crystal, theory, remark, terrace hopping rate per path at 25 °C [s⁻¹]
adsorbed Ir monomer at a type-B step (triangular microfacet) on Cu(111), transition-state theory on r²SCAN+rVV10, "this method missed its lab check on barriers; the adatom is metastable, as it's lower once it enters or rearranges the surface", 8e+10